Calculated properties

crystal, symmetry, functional, remark, hole mass (harmonic mean over directions) [m_e]
Rb₄SSe, "R3̄m, No. 166", DFT (LDA), doubtful, 2.422